amorphous SiO2 with 4.1 OH per nm², tricarbonyl(trimethylenemethane)ruthenium adsorbed on a full inhibitor layer of methanesulfonic acid (bound by MeSO3H + OH* → CH3SO3* + H2O; 3.4 per nm²), less one molecule per cell,, 1.45 nm² cell / ωB97M-V//r2SCAN+rVV10 (remark: not checked against measurements; one patch of a glass that a learned potential made; the slab has a lower form) / molecular E_ads, negative for exothermic adsorption: -0.86 eV
amorphous-like RuO2 layer on Ru(0001) with 3.8 surface OH per nm² (modelling Ru's native oxide), tricarbonyl(trimethylenemethane)ruthenium adsorbed on a full inhibitor layer of aniline (bound by aniline + OH* → C6H6N* + H2O; 3.8 per nm²), 1.57 nm² cell / optB88-vdW//r2SCAN+rVV10 (remark: not checked against measurements; its electronic state is in doubt; one patch of a glass that a learned potential made) / molecular E_ads, negative for exothermic adsorption: -0.65 eV
a-Si2N2O surface with 1.7 NH2 nm⁻², 3.4 OH nm⁻² and 3.4 NH nm⁻², RuO4 adsorbed, 1.18 nm² cell / optB88-vdW//r2SCAN+rVV10 (remark: not checked against measurements; an electron probably moves on adsorption; one patch of a glass that a learned potential made; the slab has a lower form) / molecular E_ads, negative for exothermic adsorption: -0.57 eV
bare W(110) surface, (cyclopentadienyl)tris(dimethylamido)hafnium adsorbed on a full inhibitor layer of benzaldehyde (bound by benzaldehyde → C7H5O* + ½ H2; 2.0 per nm²), 1.48 nm² cell / optB88-vdW//r2SCAN+rVV10 (remark: not checked against measurements) / molecular E_ads, negative for exothermic adsorption: -1.02 eV
Cl/Si0.5Ge0.5(100)-(2×1) (two Cl per dimer, one on each atom), SiH4 adsorbed, 1.22 nm² cell / ωB97M-V//r2SCAN+rVV10 (remark: not checked against measurements; one random arrangement of the alloy) / molecular E_ads, negative for exothermic adsorption: -0.16 eV
clean TiN(100), benzenethiol adsorbed, 1.16 nm² cell / r2SCAN+rVV10 (remark: not checked against measurements) / molecular E_ads, negative for exothermic adsorption: -1.20 eV
bare Cu(111) surface, MoO2Cl2 adsorbed on a full inhibitor layer of butylphosphonic acid (bound by BuPO3H2 → PC4H10O3* + ½ H2; 5.4 per nm²), less one molecule per cell,, 1.48 nm² cell / rev-vdW-DF2//r2SCAN+rVV10 (remark: not checked against measurements; the reference layer relaxed to a lower form) / molecular E_ads, negative for exothermic adsorption: -0.36 eV
amorphous InGaZnO4 with 6.9 OH per nm², bis(ethylcyclopentadienyl)ruthenium adsorbed on a full inhibitor layer of (dimethylamino)trimethylsilane (bound by SiMe3(NMe2) + H* → SiC3H9* + C2H7N; 3.4 per nm²), less one molecule per cell,, 1.16 nm² cell / optB88-vdW//r2SCAN+rVV10 (remark: not checked against measurements; one patch of a glass that a learned potential made; the slab has a lower form) / molecular E_ads, negative for exothermic adsorption: -1.01 eV
a-Al2O3 with an OH site density of 7.2 sites/nm², Hf(NO3)4 adsorbed, 1.11 nm² cell / ωB97M-V//r2SCAN+rVV10 (remark: not checked against measurements; includes a surface proton's move; one patch of a glass that a learned potential made; the slab has a lower form) / molecular E_ads, negative for exothermic adsorption: -2.39 eV
amorphous Si3N4 film surface with NH2 and NH site densities of 4.3 and 4.3 nm⁻², respectively, Mo(CO)6 adsorbed on a full inhibitor layer of CF3COOH (bound by CF3COOH + NH2* → C2O2F3* + NH3; 3.4 per nm²), less one molecule per cell,, 1.16 nm² cell / r2SCAN+rVV10 (remark: not checked against measurements; one patch of a glass that a learned potential made; the slab has a lower form) / molecular E_ads, negative for exothermic adsorption: -0.69 eV
bare Ru(0001), (cyclopentadienyl)tris(dimethylamido)hafnium adsorbed on a full inhibitor layer of butanal (bound by butanal → C4H7O* + ½ H2; 3.8 per nm²), 1.57 nm² cell / rev-vdW-DF2//r2SCAN+rVV10 (remark: not checked against measurements) / molecular E_ads, negative for exothermic adsorption: -0.59 eV
dimerized Ge(100)-(2×1) surface saturated with one H atom per dimer atom, butanethiol adsorbed, 1.28 nm² cell / r2SCAN+rVV10 (remark: not checked against measurements) / molecular E_ads, negative for exothermic adsorption: -0.39 eV
a-HfO2 with an OH site density of 6.7 sites/nm², tetrakis(dimethylamido)hafnium adsorbed on a full inhibitor layer of 2,2,6,6-tetramethyl-3,5-heptanedione (enol) (bound by Hthd + OH* → C11H19O2* + H2O; 1.7 per nm²), 1.19 nm² cell / r2SCAN+rVV10 (remark: not checked against measurements; one patch of a glass that a learned potential made) / molecular E_ads, negative for exothermic adsorption: -0.65 eV
a-Ta2O5 with an OH site density of 4.7 sites/nm², MoCl5 adsorbed on a full inhibitor layer of (dimethylamino)trimethylsilane (bound by SiMe3(NMe2) + H* → SiC3H9* + C2H7N; 3.9 per nm²), 1.27 nm² cell / rev-vdW-DF2//r2SCAN+rVV10 (remark: not checked against measurements; one patch of a glass that a learned potential made; the slab has a lower form) / molecular E_ads, negative for exothermic adsorption: -0.49 eV
bare Mo(110) surface, trimethylindium adsorbed, 1.12 nm² cell / r2SCAN+rVV10 / molecular E_ads, negative for exothermic adsorption: -0.73 eV
bare Co(0001) surface, bis(ethylcyclopentadienyl)ruthenium adsorbed on a full inhibitor layer of 3-hexyne (bound by hexyne → C6H9* + ½ H2; 3.4 per nm²), less one molecule per cell,, 1.47 nm² cell / optB88-vdW//r2SCAN+rVV10 (remark: not checked against measurements) / molecular E_ads, negative for exothermic adsorption: -1.00 eV
amorphous WO3 slab with a surface OH density of 4.1 per nm², modeling the native oxide on tungsten, butanal adsorbed, 1.46 nm² cell / HSE06-D3(BJ)//r2SCAN+rVV10 (remark: not checked against measurements; one patch of a glass that a learned potential made) / molecular E_ads, negative for exothermic adsorption: -0.99 eV